Simulation summary

BaRhTeO6 [P312], (11-20) surface, 7.8 Å film | DFT (r2SCAN) | surface energy γ 1.06 J/m2
CsK3Au4 [Im-3m] | DFT (PBEsol) | ΔHf -0.11 eV per atom
RhNiCuGa, (110) film, about 8 Å thick | hybrid DFT (HSE06) | theoretical energy band gap 0.00 eV
Mo2GaC [R3m], substitutional Mn impurity at the Mo site (Mn(Mo)) (site 1 of 2), 25% Mn | PBEsol+DMFT | largest paramagnetic-state d-shell local moment at long times 1.497 μ_B | largest instantaneous d-shell magnetic moment 2.347 μ_B